formula, space group, case, theory, remark, total spin moment ms of the cell [μ_B]
trigonal NbGe2, "P3_212, #153", "manganese at the niobium position (Mn_Nb), on 1 of 9 sublattice sites", HSE, doubtful, 3.828
Na2Ga2GeSe6, Fdd2, "In substituting for Ge, 1 in 4", DD-r²SCANH, doubtful, 1